Computed values

Gd3(SeO3)4F (space group P6_3mc, no. 186) was studied in r2SCAN meta-GGA, where its per-atom electron population of the occupied O(2p) states equals 4.9, its barycentre of the filled part of the O 2p band referenced to the valence band edge Ev equals -2.37 eV, its per-atom electron population of the occupied F(2p) states equals 5.6 and its barycentre of the filled part of the F 2p band referenced to the valence band edge Ev equals -3.73 eV.
LiBa2ReN4 (space group P2_1/m, no. 11) was studied in r2SCAN meta-GGA, where its per-atom electron population of the occupied Ba(5p) states equals 6.0, its barycentre of the filled part of the Ba 5p band referenced to the valence band edge Ev equals -11.65 eV, its per-atom electron population of the occupied Re(5d) states equals 4.5, its barycentre of the filled part of the Re 5d band referenced to the valence band edge Ev equals -3.86 eV, its per-atom electron population of the occupied N(2p) states equals 4.3 and its barycentre of the filled part of the N 2p band referenced to the valence band edge Ev equals -1.93 eV.